Q: What does r2SCAN give for a palladium-for-hafnium substitution in monoclinic HfO2 (No. 14) (spin magnetic moments of 1 and 0 μB in charge states -1 and -2, respectively, metastable in charge state -1) (remark: a lower electronic state was found; the carrier changes its orbital on the way; such barriers missed their lab check, and real ones can be far lower)?
A: The non-radiative electron-capture barrier by Marcus theory, starting from charge state -1 is 0.65 eV.

Q: What does r²SCAN with HSE06 band edges give for copper at an interstitial site in rhombohedral BaTiO3 (using elemental reference phases for the atomic chemical potentials) (remark: a lower state may be missing; not checked against measurements)?
A: The E_form (EF at midgap) is 2.73 eV and the most stable charge state with the Fermi level at midgap is 2 e.

Task: estimate the harmonic transition-state theory on optB88-vdW//rev-vdW-DF2 result for the Langmuir–Hinshelwood step acac(a) + H2O(a) → Hacac(a) + OH(a) over Mo(111) (Hacac: acetylacetone (enol), acac: acetylacetonate) (remark: the same calculation in rev-vdW-DF2 missed its lab check on barriers).
Answer: log10 of the forward rate constant in s⁻¹ at 200 °C, per site at unit coverages 11.8, log10 of the forward rate constant in s⁻¹ at 300 °C, per site at unit coverages 11.8, log10 of the forward rate constant in s⁻¹ at 400 °C, per site at unit coverages 11.8 and log10(k_rev/s⁻¹) at 300 °C, per site at unit coverages 12.6

Task: estimate the r²SCAN+rVV10 result for the removal of one surface atom as RuBr3(g) on Ru(0001) slab, initially bare, with Br surface coverage of 4.0 atoms per square nanometre (0.76 nm^2 surface supercell) (remark: not checked against measurements; an upper bound).
Answer: removal energy at the easiest site found, with any ligands taken from the surface 10.19 eV